Calculations on a Ga atom (bonded to 5 O; 3.31 Å from the defect) at an O vacancy with one H 5.5 Å away (charge +1; as H on metal; the missing O was bonded to 1 In and 2 Ga; the metals nearest to the vacant site are Ga at 1.8 Å, Ga at 2.1 Å, In at 2.3 Å, Ga at 2.8 Å and Ga at 3.3 Å) in amorphous indium gallium zinc oxide with an atomic ratio of In:Ga:Zn = 2:3:1 with LAK on r2SCAN geometries (remark: such values missed their lab check; a learned potential made the glass) yield a ⁷¹Ga C_Q of -15.5 MHz.
With LAK on r2SCAN geometries, we obtain for a Ga atom (bonded to 4 O; 3.18 Å from the defect) at interstitial H (charge +1; as a hydroxyl; nearest metals Ga at 2.3 Å, Ga at 2.4 Å, Ga at 2.4 Å, Ga at 2.5 Å and Ga at 2.9 Å) in non-crystalline Ga₂O₃ (remark: such values missed their lab check; a learned potential made the glass) a ⁷¹Ga C_Q of 25.0 MHz.